First-principles data

When substitutional Sc on the Zr site (Sc_Zr) in ordered Hf0.5Zr0.5O2 in P21 (ordered alloy) is calculated with HSE06, the distance from the Sc atom to its nearest neighbour, O (charge +1) is 2.01 Å, the displacement of the Sc atom from the lattice site (charge +1) is 0.30 Å, the distance from the Sc atom to its nearest neighbour, O (charge -1) is 2.06 Å and the displacement of the Sc atom from the lattice site (charge -1) is 0.04 Å.
We ran HSE06 on substitutional Sn on an Ga site with added F near the amorphous HfO2/amorphous InGaZnO4 interface (in the amorphous InGaZnO4, 1.1 Å away from interface 1) (remark: one site in one model; a lower state of another sort isn't counted; includes a wider rearrangement of the stack; not checked against measurements) and found that its binding energy (positive if bound) relative to interstitial F 5.0 Å into the amorphous InGaZnO4 (Fermi level at the CBM of amorphous InGaZnO4) is 0.31 eV.
When S on O's site next to Zr on Hf's site in monoclinic HfO2 in P21/c (charge -1, spin 1/2, on the O site with 3 Hf at a mean 2.08 Å, about C1 symmetry, nucleus: Zr with 6 O at 2.18 to 2.28 Å and 1 S at 2.40 Å, part of the defect and with the most spin) is calculated with r²SCAN on HSE06 geometries (remark: hardly checked against measurements for such a metal; the orbital term is left out, and may be large; the isotropic part lacks core polarization; in a test radical the isotropic part was over 25% off the all-electron value), the axial ⁹¹Zr hyperfine coupling b (A∥ = a + 2b) is 10.3 MHz.
When the complex formed by substitutional Mg on the Si site and substitutional F on the C site (Mg_Si–F_C) in 4H-carborundum (lowest formation energy configuration for each q) is calculated with HSE06 (remark: not checked against measurements), the change in formation energy at a hydrostatic volume change of -1.5% (charge -1, Fermi level at the valence band top) is 222 meV, the change in formation energy at a hydrostatic volume change of +1.5% (charge -1, Fermi level at the valence band top) is -225 meV, the change in formation energy at -2% biaxial strain in the (001) plane (charge -1, Fermi level at the valence band top) is 33 meV, the change in formation energy at +2% biaxial strain in the (001) plane (charge -1, Fermi level at the valence band top) is -365 meV, the change in formation energy at -1% strain under uniaxial stress along [100] in the most favourable orientation (charge -1, Fermi level at the valence band top) is -116 meV and the change in formation energy at +1% strain under uniaxial stress along [100] in the most favourable orientation (charge -1, Fermi level at the valence band top) is -122 meV.
When the reaction SiH4(g) → SiH3* + H* (dissociative adsorption; SiH3 goes to the Sb atom and H to the Al atom) at two bonded surface atoms (bare Al and bare Sb) on clean AlSb(110) (1.61 nm² cell) is calculated with ωB97M-V//r²SCAN+rVV10 (remark: not checked against measurements), the adsorption energy before reaction (negative if bound) is -0.44 eV and the reaction energy (from the separated reactants to the product) is -0.68 eV.
We ran ωB97X-D3(BJ) on the transition state of the gas-phase ligand exchange Pt(CH3)F5 + Al(CH3)3 → Pt(CH3)2F4 + Al(CH3)2F (triplet path) and found that its Al-F distance (forming bond) is 1.68 Å and its Al-F Mayer bond order (forming bond) is 1.02.
When the transition state for diffusion of P into the TiN(100) surface (1.4 phosphorus atoms per square nanometre, between its most stable site on the surface and its most stable site 2.15 to 4.3 Å down) is calculated with rev-vdW-DF2 (remark: the saddle leads to a state with a displaced host atom), the height of P above the clean surface's top atoms is -2.75 Å, the distance from P to the nearest N is 1.69 Å, the distance from P to the nearest Ti is 2.12 Å and the Bader charge of P is 0.19 e.
We ran binary-encounter-Bethe (BEB) theory on G0W0 levels//ωB97X-D3(BJ) on gaseous ZnEt(NCO) (name: ethyl(isocyanato)zinc) (remark: not checked against measurements) and found that its total electron-impact ionization cross section at 12 eV is 0.382 Å², its total electron-impact ionization cross section at 15 eV is 1.45 Å², its total electron-impact ionization cross section at 20 eV is 4.15 Å², its total electron-impact ionization cross section at 30 eV is 8.29 Å², its total electron-impact ionization cross section at 50 eV is 12.1 Å² and its total electron-impact ionization cross section at 70 eV is 13.2 Å².
We ran LAK on r²SCAN geometries on an O atom (bonded to 2 In and 2 Ga; 3.65 Å from the defect) at interstitial H (charge +1; as a hydroxyl; nearest metals Ga at 2.4 Å, Ga at 2.4 Å, Ga at 2.7 Å, In at 3.1 Å and Ga at 3.1 Å) in a-In–Ga–Zn–O with cation ratio In:Ga:Zn = 1:4:1 (remark: such values missed their lab check; a learned potential made the glass) and found that its quadrupole coupling C_Q of ¹⁷O is -2.36 MHz.
When the reaction Al(Me-amd)I* → AlI* + Me-amd* on NiAl(100) (Me-amd: N,N'-dimethylacetamidinate) is calculated with non-spin-polarized r²SCAN+rVV10//rev-vdW-DF2 in VASP (remark: the same calculation in rev-vdW-DF2 missed its lab check; these minima needn't be the lowest), the forward barrier from the local minimum just before the transition state is 0.043 eV and the reverse barrier from the local minimum just after the transition state is 1.154 eV.
When the band of the antisymmetric C-H stretch of CH3 bonded to Al (10 modes per cell) at the reacting site after the step O-SiMe3* + Al2Me6 → O-Al2Me5* + SiMe4 (earlier: SiMe3(NMe2) binds at O-H and loses NMe2 as HNMe2) on hydroxylated (0001) surface of α-Al2O3 at a bridging OH coverage of 15.3 nm⁻² (1.4 nm² per periodic cell) is calculated with PBEsol (remark: such values missed their lab check in r2SCAN+rVV10; the product may have lower forms), the harmonic wavenumber (intensity-weighted mean) is 3008 cm-1.
When a C atom (in C3H9OSi; bonded to 3 H and Si; one of 3 alike) of reacted SiMe3(OH) (split into C3H9OSi (on Zr) and H (on O)) on bare, unpassivated (-111) surface of the monoclinic polymorph of ZrO2 (adsorbate coverage of 0.75 per nm²) is calculated with PBEsol ΔSCF on r²SCAN+rVV10 geometries (remark: not checked against measurements; other products may be lower), the core-level C 1s binding-energy shift (relative to C bonded to 3 H and Si in gaseous SiMe3(OH)) is -0.69 eV.
When an In atom (bonded to 6 O; 2.93 Å from the defect) at interstitial H (charge -1; as H on metal; nearest metals Zn at 1.6 Å, Zn at 1.6 Å, In at 2.9 Å, In at 2.9 Å and In at 3.2 Å) in amorphous In-Zn oxide (In:Zn = 1:1) is calculated with LAK on r²SCAN geometries (remark: such values missed their lab check, which had only other elements; a learned potential made the glass; usually not the lowest form at this charge; includes a lasting rearrangement of the glass; the sign means little, as η is near 1), the quadrupole coupling C_Q of ¹¹⁵In is 197 MHz.
When an O atom (bonded to 1 Ga and 2 Zn; 2.75 Å from the defect) at an O vacancy holding one H (charge -1; as H on metal; the missing O was bonded to 4 Zn; nearest metals Zn at 1.6 Å, Zn at 1.8 Å, Zn at 2.1 Å, Zn at 2.3 Å and Zn at 3.1 Å) in amorphous Ga-Zn-O with Ga:Zn = 1:5 is calculated with HSE06 on r²SCAN geometries (remark: such values missed their lab check; a learned potential made the glass; it may ionize in a larger cell; metals trap two of the electrons, and in HSE06 such forms are almost never as stable as charge +1; the sign means little, as η is near 1), the quadrupole coupling C_Q of ¹⁷O is 3.61 MHz.
We ran r2SCAN on an O atom (bonded to 3 Ga; 2.73 Å from the defect) at an O vacancy holding one H (charge -1; as H on metal; the missing O was bonded to 3 Ga; nearest metals Ga at 1.9 Å, Ga at 1.9 Å, Ga at 2.0 Å, Ga at 2.6 Å and Ga at 3.2 Å) in a-Ga2O3 (remark: such values missed their lab check; a learned potential made the glass; metals trap two of the electrons) and found that its quadrupole coupling C_Q of ¹⁷O is 5.07 MHz and its field-gradient asymmetry η is 0.69.
When an O atom (bonded to 1 Ga and 2 Zn; to 1 Ga and 3 Zn without the defect; 2.96 Å from the defect) at an O vacancy holding one H (charge +1; as H on metal; the missing O was bonded to 1 Ga and 3 Zn; nearest metals Zn at 1.9 Å, Zn at 1.9 Å, Ga at 2.4 Å, Zn at 3.0 Å and Ga at 3.4 Å) in a-In–Ga–Zn–O with cation ratio In:Ga:Zn = 1:3:2 is calculated with HSE06 on r²SCAN geometries (remark: such values missed their lab check; a learned potential made the glass), the quadrupole coupling C_Q of ¹⁷O is 4.53 MHz.